DFT results

Task: estimate the DFT (LDA) result for trigonal CdSr₂H₆ in P3̄m1, no. 164.
Answer: calculated bandgap energy 0.61 eV